Computed values

Calculations on RbCaPO4 (P21/m) with r2SCAN yield an E_form of -2.85 eV per atom.

Calculations on Li2W2O7 (P-1) with r²SCAN+U yield an E_form of -2.31 eV per atom.

Calculations on Ba3(BO3)P (P63/mmc) with r2SCAN yield a calculated density of 4.65 g/cm^3, an E_hull (compound itself excluded from the hull) of -34 meV/atom and an atomization energy per atom of 5.53 eV per atom.

Calculations on Gd3AlO6 (Cmc21) with r2SCAN yield a volume of 13.6 Å³ per atom.

Calculations on NbAuAl2 (P4/mmm) with r2SCAN yield a magnetization M of 0.00 μB/atom.

Calculations on YAl3O6 (C2/c) with r2SCAN yield a shear modulus of 90 GPa and a Young's modulus of 230 GPa.

With r²SCAN0, we obtain for LuInF6 (Fm-3m) a volume of 18.3 Å³ per atom.

With r2SCAN, we obtain for SmNpO4 (R-3m) a shear modulus of 73 GPa and a Young's modulus of 194 GPa.

With the RPA on the volume (on r²SCAN's orbitals), we obtain for Th3AsN3 (R3m) a V0 (RPA) of 19.49 Å³ per atom.

Calculations on LiCoCrO4 (Imma) with HSE06 yield a volume of 9.3 Å³ per atom.

Calculations on an Al2SiTe(211) slab (I-42d) with r2SCAN yield an E_surf of 0.79 J m-2.

With HSE06, we obtain for La3CuSiS7 (P63) an E_form of -1.85 eV per atom.